PBEsol ΔSCF on r2SCAN+rVV10 geometries run on bare monoclinic HfO2(-111), Hf atom (in C9H17HfN2; bonded to 2 N and 5 C, and to 3 O of the surface) of the adsorbed product of the step HfCp(NMe2)3 → Hf(C5H5)(NMe2)2* + NMe2*, coverage 0.76 per nm² (remark: its lab check passed, but had no case like this; the product may have lower forms; less sure for a transition metal in a compound) finished: Hf 4f7/2 BE shift from the substrate signal = 0.12 eV